DFT results

| Crystal | Space group | Case | Theory | Remark | Initial-state Hf 4f BE shift vs. pristine bulk (one atom at 2.7 Å from the defect center, lower-valued of 2 distinct environments there) [eV] | Hf 4f BE(defective) − BE(pristine), initial state only, single atom, higher-valued of 2 kinds of site at 2.7 Å from the defect centre [eV] | Initial-state Hf 4f core-level shift ΔEB with respect to the perfect crystal for the atom at 2.8 Å from the defect centre [eV] | Initial-state Hf 4f core-level shift ΔEB with respect to the perfect crystal for the atom at 3.9 Å from the defect centre [eV] | Initial-state Hf 4f core-level shift ΔEB with respect to the perfect crystal for the atom at 5.3 Å from the defect centre [eV] |
|---|---|---|---|---|---|---|---|---|---|
| monoclinic HfO₂ | P2₁/c | La-Cu pair (La_Hf–Cuᵢ), q = -2 | r2SCAN | such values missed their lab check, which had only other elements; the frozen core may make Hf's shifts 10 to 20% too large | -0.73 | -0.44 | -0.70 | -0.76 | -0.61 |